Computed values

## MgPbSe2 (space group No. 31)
SCAN+rVV10 results
formation energy: -0.87 eV/atom

## MgYNiCu (space group No. 216)
MACE-MPA-0 (machine-learned potential) results
formation energy: -0.23 eV/atom

## BaAu2Si (space group No. 59)
PBEsol results
density of states N(E) averaged over approximately EF ± 0.2 eV: 0.504 states/eV per atom
polycrystalline shear modulus in the Voigt-Reuss-Hill approximation: 11.26 GPa
Young's modulus (Voigt–Reuss–Hill average): 31.45 GPa
ν_VRH: 0.397
polycrystalline P-wave velocity: 2.623 km/s
polycrystalline shear wave velocity: 1.085 km/s

## HfSe2 (space group No. 166), +1.5% biaxial strain parallel to (0001)
HSE06+D3 results
strain component in the direction normal to (0001): -0.671 %

## Mg2Cd2Se2TeS (space group No. 1)
PBEsol results
static dielectric constant κ: 9.0

## Nb3Al2 (space group No. 127)
optB88-vdW results
density of states N(E) averaged over approximately EF ± 0.2 eV: 0.413 states/eV per atom

## Mg2SiO4 (space group No. 164), +2% biaxial strain parallel to (0001)
r2SCAN+D3(BJ)-ATM results
lowest ω_opt(Γ) (< 0 if imaginary): 160.2 cm^-1
orientationally averaged electronic relative permittivity εr,∞: 2.699
mean long-wavelength refractive index: 1.643
birefringence (ne − no): 0.017
experiment: unstrained Mg2SiO4 (forsterite): refractive index = 1.67 (at 589 nm, single value for birefringent crystal); unstrained Mg2SiO4 (forsterite, Pnma): size of the birefringence = 0.035 (at 589 nm, gamma minus alpha)

## ThCr2Si2-type SrCo2Si2 (space group No. 139)
PBEsol results
remark: without LO-TO splitting
maximum zone-center phonon frequency (no LO-TO splitting): 398 cm^-1